monoclinic YCuW2O8 [P2/c, No. 13], yttrium-site titanium (Ti_Y), 1 in 4; hybrid DFT (HSE06); calculated widest gap near the Fermi level: 2.233 eV; calculated gap between filled and empty levels: 2.233 eV; net spin moment of the cell: 1 μB; largest spin moment on one atom: 0.770 μB
tetragonal ordered K0.5Rb0.5LiTe [P4mm, No. 99]; DFT (PBEsol); electron effective mass: 0.24 electron masses
tetragonal Zr2Co2Al [P4/mbm, No. 127], neutral cobalt-on-aluminum antisite (Co_Al), 30-atom cell, from the pure elements; r2SCAN+rVV10 (remark: doubtful: it includes the strain energy of another functional's geometry); formation energy: 0.5 eV
rhombohedral YSc3Ni4(10-10) surface [R-3m, No. 166], 6.4 Å film; PET-OMat-S (machine-learned potential); surface energy: 1.4 J/m²
triclinic Y2CuS2Te2O14 [P-1, No. 2], sulfur-site aluminum (Al_S), 1 in 6; DFT (r2SCAN); net spin moment of the cell: 0.000 μB; largest spin moment on one atom: 0.000 μB
trigonal Ho2CF2 [P-3m1, No. 164]; HSE12; calculated band gap: 1.9 eV
orthorhombic CsAu2P(010) surface [Cmcm, No. 63], 14.4 Å film; HSE12; electron affinity: 1.7 eV
orthorhombic AgCu6(100) surface [Immm, No. 71], 6.6 Å film; DFT-LDA (remark: doubtful: it includes the strain energy of another functional's geometry); surface energy: 2.2 J/m²